DFT results

Within LDA against the same mixture, Lu6(BO3)4(CO3)2(C2O4) (P2_1/c) (compare: mixture) is found to have a LDA energy relative to the mixture of competing phases of 82 meV atom⁻¹.
SrPd2Zn2 (I4/mmm) (compare: mixture) was studied in LDA against the same mixture, where its LDA energy relative to the mixture of competing phases equals 70 meV atom⁻¹.
ScIr3B (Pm-3m) (compare: mixture) was studied in LDA against the same mixture, where its LDA energy relative to the mixture of competing phases equals 101 meV atom⁻¹.
Within LDA against the same mixture relaxed again, Lu3In3SiF22 (Fm-3m) (compare: mixture) is found to have a LDA energy relative to the mixture of competing phases of 40 meV atom⁻¹.